Simulation summary

compound & case & functional & remark & enthalpy at 298 K relative to the separated reactants [kJ/mol] \\
\hline
the reactant complex of the gas-phase oxidative addition Ir(MeCp) + H2S → IrH(MeCp)(SH) & triplet & r²SCAN-D4//ωB97X-D3(BJ) & not checked against measurements; strong spin-orbit coupling is left out & -173.4 \\
product complex for the gas-phase protonolysis reaction SiF$_2$(NH$_2$)$_2$ + NH$_3$ → SiF(NH$_2$)$_3$ + HF & spin singlet & PBE0-D3(BJ)//ωB97X-D3(BJ) & not checked against measurements & 37.9 \\
intermediate of the gas-phase silylation Hf(N(CH3)2)4 + SiH2Cl2 → Hf(N(CH3)2)3(SiHCl2) + HN(CH3)2 & total spin 0, its only reacting bonds being the reactant-side Hf-N and the product-side H-N & PW6B95-D3(BJ)//ωB97X-D3(BJ) & not checked against measurements & -13.1 \\
ligand-exchange intermediate for WO$_2$Cl$_2$(g) + BBr$_3$(g) → WO$_2$BrCl(g) + BBr$_2$Cl(g) & singlet, whose only reacting bonds are the old W-Cl and the new W-Br, off the path & PW6B95-D3(BJ)//ωB97X-D3(BJ) & not checked against measurements & -108.1 \\